Calculated properties

According to DFT-r2SCAN, Co solute at the (11-23)[1-100] STGB in hcp Ru (replacing Ru, 1.21 solute atoms per nm²) (remark: the functionals differ on the solute's moment) has a magnetic moment at the Co solute site of 1.76 Bohr magnetons. At the DFT-PBEsol level, the fcc Cu Σ13 (320)[001] symmetric tilt GB with Co at the boundary (replacing Cu, 1.45 solute atoms per nm²) (remark: the solute's site lies off the boundary plane) shows a magnetic moment at the Co solute site of 1.57 Bohr magnetons.